| formula | system | theory | remark | electric quadrupole coupling constant C_Q of the O-17 nucleus [MHz] |
|---|---|---|---|---|
| reduced-density amorphous InGaZnO₄ (ρ = 5.53 g cm⁻³) | O atom (bonded to 1 Ga and 3 Zn; 3.87 Å from the defect) at an O vacancy holding two H (charge 0; as two H on metals; the missing O was bonded to 4 In; nearest metals In at 2.1 Å, In at 2.3 Å, In at 2.3 Å, In at 2.5 Å and Zn at 3.5 Å) | HSE06 on r2SCAN geometries | such values missed their lab check; a learned potential made the glass; the structure isn't a minimum in HSE06 | 4.28 |